Calculated properties

SCAN gives CoCrTa in P3m1 a net magnetization of 1.27 μ_B/atom.

In the lab, NiS (P63/mmc) shows a = 3.42, c = 5.3 Å (β, B8) and a density of 5.5 g/cm³ (NiAs type). GGA-PBEsol gives α-NiS in P63/mmc an a of 3.406 Å, a c lattice constant of 5.075 Å, a ρ of 5.912 g/cm^3 and a mean NN distance of 2.340 Å.

PBE+D3(BJ) predicts that 2H-tungsten diselenide ((0001) in-plane biaxial strain of +2.4%, no out-of-plane cell relaxation) has a mean NN distance of 2.550 Å, a shortest center-to-vertex distance in the Se coordination polyhedron of 2.550 Å and a d_max from Se to its first coordination shell of 2.550 Å.

MACE-MPA-0 (machine-learned potential) predicts that indium phosphate in Cmmm has a lowest optical phonon frequency at Γ (imaginary shown as negative) of -36.41 cm-1.

rev-vdW-DF2 predicts that K3BaSe2Br in P4/mmm has a single-crystal elastic constant C13 of 3.50 GPa, a single-crystal elastic constant C33 of 54.05 GPa, a single-crystal elastic constant C44 of 5.21 GPa, a Poisson's ratio (Voigt–Reuss–Hill average) of 0.270, a vL (polycrystal) of 3.453 km s⁻¹ and a transverse acoustic velocity vT in polycrystalline form of 1.939 km s⁻¹.

GGA-PBEsol gives C3Si2Ti in P3m1 a CBM effective mass of 0.87 m_0.

optB86b-vdW predicts that a 2D sheet of tin monosulfide has a conduction band minimum below the vacuum level of 3.31 eV.

PET-OMat-S (machine-learned potential) gives luzonite-type Ga3InN4 a heat of formation of -0.34 eV atom⁻¹.